First-principles data

Within LC-ωPBE-D3(BJ)/SMD//B3LYP-D4, the aqueous cleavage of the Si-N bond of SiCl(OH)2-NHSiH3 (a cluster model of nitride with leftover Cl) by water (helped by NH3) (3 additional explicit water molecules, 1 M etchant, associative mechanism) (remark: this method missed its lab check; ωB97M-V's Si-N barriers are far below those from measured etch rates) is found to have a ΔG‡ at 25 °C (maximum rise in G from the reactants or any prior minimum) of 60.5 kJ mol⁻¹ and a log10(k$_{Eyring}$/s⁻¹) per bond at 25 °C with 1 mol/L etchant of 2.2.

Si-C cleavage by HF(aq) in Si(OH)$_{3}$-CH$_{2}$SiH$_{3}$ (cluster model for SiC or SiCO) (6 additional explicit water molecules, 1 M etchant, associative pathway, not the lowest path found) was studied in ωB97M-V/C-PCM//B3LYP-D4 (remark: this method missed its lab check), where its ΔG‡ at 25 °C (maximum rise in G from the reactants or any prior minimum) equals 176.7 kJ mol⁻¹.

HF$_{2}$⁻-mediated Si–N bond breaking in the Si(OH)$_{3}$-NH$_{2}$ cluster model of silicon nitride in water (1 M etchant, no further explicit water, associative path) was studied in DLPNO-CCSD(T)/CBS//B3LYP-D4 plus ωB97M-V/SMD solvation (remark: this method missed its lab check; with so few waters the barrier may be far off; ωB97M-V's Si-N barriers are far below those from measured etch rates), where its ΔG‡ at 25 °C (maximum rise in G from the reactants or any prior minimum) equals 44.2 kJ mol⁻¹ and its log10(k$_{Eyring}$/s⁻¹) per bond at 25 °C with 1 mol/L etchant equals 5.0.

the oxidation of the Si–Si bond in the silicon cluster model Si(SiH$_{3}$)$_{2}$F-SiH$_{3}$ by ClO⁻ in aqueous solution (3 additional explicit waters, etchant concentration 1 mol L⁻¹, via a stepwise oxidation mechanism, not the lowest route located) was studied in ωB97M-V/C-PCM//B3LYP-D4 (remark: this method missed its lab check; rough, as a constrained structure stands in for a saddle; only the oxidant's O transfer was searched, and its Cl transfer may be much faster), where its ΔG‡ at 25 °C (maximum rise in G from the reactants or any prior minimum) equals 46.3 kJ mol⁻¹.

the aqueous cleavage of the Si-Si bond of Si(SiH3)2(OH)-SiH3 (a cluster model of silicon) by NH3 (3 further explicit waters, etchant at 1 mol/L, associative path) was studied in LC-ωPBE-D3(BJ)/SMD//B3LYP-D4 (remark: this method missed its lab check; rough, as its top isn't a saddle), where its ΔG‡ at 25 °C (maximum rise in G from the reactants or any prior minimum) equals 130.1 kJ mol⁻¹ and its log10(k$_{Eyring}$/s⁻¹) per bond at 25 °C with 1 mol/L etchant equals -10.0.

Within DLPNO-CCSD(T)/CBS//B3LYP-D4 plus ωB97M-V/SMD solvation, H$_{3}$O⁺-mediated hydrolytic cleavage of the Si–Si bond in the silicon model cluster SiF$_{3}$-SiH$_{3}$ in aqueous acid (3 additional explicit water molecules, 1 M etchant, associative mechanism) (remark: this method missed its lab check; probably too high, as the hydronium must stay beside the bond) is found to have a ΔG‡ at 25 °C (maximum rise in G from the reactants or any prior minimum) of 185.0 kJ mol⁻¹ and a log10(k$_{Eyring}$/s⁻¹) per bond at 25 °C with 1 mol/L etchant of -19.6.

Within PBE0-D3(BJ)/SMD//B3LYP-D4, the aqueous oxidation of the Si-H bond of SiH2(CH3)-H (a cluster model of hydrogen-rich SiC or SiCO) by H2O2 (oxidation by a one-step mechanism, 1 mol dm⁻³ etchant, 3 explicit water molecules added) (remark: this method missed its lab check) is found to have a ΔG‡ at 25 °C (maximum rise in G from the reactants or any prior minimum) of 132.9 kJ mol⁻¹ and a log10(k$_{Eyring}$/s⁻¹) per bond at 25 °C with 1 mol/L etchant of -10.5.

H$_{3}$O⁺-mediated hydrolytic cleavage of the Si–Si bond in the silicon model cluster SiH$_{2}$F-SiH$_{3}$ in aqueous acid (1 M etchant, 3 more waters treated explicitly, direct channel with no intermediate adduct, distinct from the lowest-lying path found) was studied in LC-ωPBE-D3(BJ)/SMD//B3LYP-D4 (remark: this method missed its lab check; probably too high, as the hydronium must stay beside the bond), where its ΔG‡ at 25 °C (maximum rise in G from the reactants or any prior minimum) equals 166.4 kJ mol⁻¹.